Compound & Symmetry & Theory & Remark & Result \\
\hline
Cl$_2$CsH$_4$N & I4$_1$/amd & DFT-r2SCAN & - & number of 3p electrons per chlorine atom in filled states 5.8; VBM-referenced center of mass of the occupied Cl 3p partial DOS -0.40 eV \\
In$_3$Pt$_2$RhY$_3$ & P$\bar{6}$2m & DFT-r2SCAN & - & Y 4d PDOS at E$_F$ (states/eV/Y atom) 1.04; Rh 4d PDOS at E$_F$ (states/eV/Rh atom) 0.58; Pt 5d PDOS at E$_F$ (states/eV/Pt atom) 0.20; In 5s PDOS at E$_F$ (states/eV/In atom) 0.028; In 5p PDOS at E$_F$ (states/eV/In atom) 0.76 \\
AuZnZr$_4$ & P4/mmm & DFT-r2SCAN & - & Zr 4d PDOS at E$_F$ (states/eV/Zr atom) 0.82; Au 5d PDOS at E$_F$ (states/eV/Au atom) 0.067; Zn 3d PDOS at E$_F$ (states/eV/Zn atom) 0.016 \\
PbV2O6 & Pnma & DFT-r2SCAN & - & number of 6s electrons per lead atom in filled states 1.9; VBM-referenced center of mass of the occupied Pb 6s partial DOS -5.06 eV; number of 6p electrons per lead atom in filled states 0.7; VBM-referenced center of mass of the occupied Pb 6p partial DOS -3.58 eV; number of 3d electrons per vanadium atom in filled states 2.9; VBM-referenced center of mass of the occupied V 3d partial DOS -3.50 eV \\
Mo$_6$Ta$_2$V & C2/m & DFT-r2SCAN & metallic, and in good metals electrons carry most of the heat & B/G 2.45; longitudinal speed of sound 5.79 km s⁻¹; S-wave velocity V$_S$ 2.97 km s⁻¹; average sound speed v$_{avg}$ 3.33 km s⁻¹; Debye temperature 395 K; glass limit of κ$_{lat}$ 1.0 W/mK \\
LaAuSn2 & Immm & DFT-r2SCAN & - & reflectance dip wavelength 520 nm; reflectance at the dip minimum 52 % \\
FeNNi$_2$Zn & P4/mmm & DFT-r2SCAN & - & interband part of Im ε(ω) at a photon energy of 3 eV 11; interband part of Im ε(ω) at a photon energy of 5 eV 13 \\
Ni$_6$TaZn & P4/mmm & DFT-r2SCAN & metallic, and in good metals electrons carry most of the heat & B/G 2.21; longitudinal speed of sound 5.68 km s⁻¹; S-wave velocity V$_S$ 3.01 km s⁻¹; average sound speed v$_{avg}$ 3.37 km s⁻¹; Debye temperature 445 K; glass limit of κ$_{lat}$ 1.3 W/mK \\
C8H10FeO4 & P-1 & r2SCAN+rVV10 & - & magnetization M 0.00 Bohr magnetons per atom \\
As$_3$Ca$_2$Mg$_5$N$_2$ & I4/mmm & DFT-r2SCAN & - & E$_{form}$ -1.02 eV per atom \\
Al$_6$ScY$_2$ & P6/mmm & DFT-r2SCAN & - & rigidity modulus 67.4 GPa; tensile modulus 158 GPa; Poisson ratio (ν) 0.17; mass per unit volume 3.53 g/cm3; modulus of hydrostatic compression 78.5 GPa; A^U 0.50 \\
PdPt$_3$Zn$_7$ & Cmcm & DFT-r2SCAN & - & interband part of Im ε(ω) at a photon energy of 0.5 eV 103; interband part of Im ε(ω) at a photon energy of 0.75 eV 66; interband part of Im ε(ω) at a photon energy of 1 eV 38; interband part of Im ε(ω) at a photon energy of 1.25 eV 25; interband part of Im ε(ω) at a photon energy of 1.5 eV 16; interband part of Im ε(ω) at a photon energy of 2 eV 12 \\
Li$_4$N$_3$Ta & Ibca & DFT-r2SCAN & - & principal component of the electric field gradient at the tantalum site 12.9 ×10²¹ V/m²; tantalum electric field gradient (EFG) asymmetry parameter 0.35; absolute value of the nuclear quadrupole coupling constant of tantalum 992 MHz; highest pure quadrupole resonance frequency of tantalum 210 MHz \\
Ba$_2$HfS$_4$ & P2$_1$/m & r2SCAN+rVV10 & - & principal component of the electric field gradient at the hafnium site 10.2 ×10²¹ V/m²; hafnium electric field gradient (EFG) asymmetry parameter 0.28; absolute value of the nuclear quadrupole coupling constant of hafnium 831 MHz; highest pure quadrupole resonance frequency of hafnium 177 MHz \\
Na$_2$O$_4$PRb & I$\bar{4}$2m & DFT-r2SCAN & - & energy above the convex hull 2 meV per atom; energy of cohesion 4.57 eV per atom; mass per unit volume 3.24 g/cm3 \\
Al$_3$CoY$_8$ & P6$_3$mc & DFT-r2SCAN & - & absolute value of the nuclear quadrupole coupling constant of aluminum 3.89 MHz; highest pure quadrupole resonance frequency of aluminum 1.10 MHz \\